| crystal | symmetry | system | functional | remark | result |
|---|---|---|---|---|---|
| orthorhombic BeSiN₂ | Pna2₁ | +1.5% biaxial strain in the (001) plane | PBEsol | - | effective mass of electrons 0.48 m_0 |
| CsRbMgCrH₆ | P3m1 | spins ferromagnetic | PBEsol | - | magnetization M 0.20 Bohr magnetons per atom |
| Ni₅AgSe | P4/mmm | - | r2SCAN+rVV10 | - | ΔEf 0.14 eV atom⁻¹ |
| TiCu₆Al₆ | Immm | - | EAM (force field) | without LO-TO splitting | highest optical phonon frequency at Γ 320 1/cm |
| CdB2O4 | Cccm | - | PBEsol | without LO-TO splitting | highest optical phonon frequency at Γ 1221 1/cm |
| Hf5Se4 | I4/m | - | SevenNet-0 (machine-learned potential) | - | elastic tensor component C44 34.07 GPa; polycrystalline Poisson's ratio ν (Hill average) 0.385 |
| Mg₂Cd₂S₃Se | Cmm2 | - | PBEsol | - | atomic volume 24.5 Å3/atom |
| NbOBr₃ | Aem2 | - | r2SCAN | - | effective mass of electrons 2.58 m_0 |
| Sn₂H₂Cl₄ | P2₁/c | at 2 GPa | rVV10 | - | atomic volume 21.7 Å3/atom |
| ScAgCu₂F₈ | I4̄ | +1.2% biaxial strain in the (001) plane | HSE06 | - | calculated bandgap energy 3.02 eV |
| In2ScB2N5 | Cm | on the lattice of In2AlB2N5 | HSE06 | - | calculated bandgap energy 2.65 eV |
| MnAgTl₂Te₄ | I4̄2m | - | PBEsol | - | ΔEf -0.02 eV atom⁻¹ |
| YCuF₆ | R3̄ | - | PBEsol+U | - | atomic volume 12.9 Å3/atom |
| Sc₂Si₄O₁₁ | P1̄ | +1.6% uniaxial strain along [100], other dimensions held | HSE06+D3(BJ) | - | calculated minimum direct band gap 6.024 eV |
| Ta₄RhAl | I422 | - | PBEsol | - | density of states N(E) averaged over approximately EF ± 0.2 eV 0.922 states/eV per atom; isotropic shear modulus μ (Hill approximation) 47.73 GPa; VRH-averaged elastic modulus E 133.2 GPa; elastic tensor component C11 270.0 GPa; elastic tensor component C12 193.3 GPa; elastic tensor component C13 171.2 GPa |
| LuScCu₂O₂Se₂ | P4mm | -1.5% uniaxial strain along [110] | PBEsol | - | harmonic mean of the directional hole effective masses 0.485 m_0; optical transition energy (median) 4.754 eV; E_strained − E_unstrained 1.627 meV/atom; applied uniaxial stress (σ > 0 for tension) -2.266 GPa |
| ZnIn₂Te₄ | - | nanosheet | LDA | - | calculated bandgap energy 0.00 eV |
| MgFeIr₂ | Fm3̄m | - | SOGGA | without LO-TO splitting | highest optical phonon frequency at Γ 368 1/cm |
| CsRbPdSe₂ | Imm2 | - | r2SCANh | - | calculated bandgap energy 1.74 eV |
| In6AlSb7 | R3m | +1.5% uniaxial strain along [1-100] | HSE06 | - | calculated minimum direct band gap 0.410 eV |
| Hg₂Zn₅Te₇ | I4̄m2 | - | vdW-DF-cx | - | harmonic mean of the directional hole effective masses 0.138 m_0 |
| ZnLi₇ | Fm3̄m | - | rVV10 | - | ΔEf -0.05 eV atom⁻¹ |
| Mn₆C₂O | P4₂/mnm | - | r2SCAN | - | atomic volume 11.0 Å3/atom |
| Mg₂Pb₅S₅Se₂ | Cm | - | PBEsol | - | effective mass of electrons 0.23 m_0 |